Calculated properties

crystal, space group, case, functional, remark, result
Cd4STe3, "P-4m2, no. 115", "neutral antisite S on the Te sublattice (S_Te) (site 1 of 2), supercell of 32 atoms", WC, -, computed widest gap near the Fermi level 0.473 eV; computed gap between filled and empty levels 0.473 eV
Y2Ga3Al3, "Pmmm, no. 47", "neutral antisite Al on the Y sublattice (Al_Y), 32-atom host supercell, chemical potentials taken from the elemental phases", WC, doubtful: it includes the strain energy of another functional's geometry, formation energy 2.9 eV
SrCa2Pd2, "P4/mbm, no. 127", "Ni incorporated on the Pd sublattice (Ni_Pd), 1/12 substitution", r²SCAN+rVV10, -, substitution energy 1.6 eV
Ti3Cu4Al2, "P-3m1, no. 164", "Cd incorporated on the Al sublattice (Cd_Al), 1/8 substitution", PBEsol, -, substitution energy 1.0 eV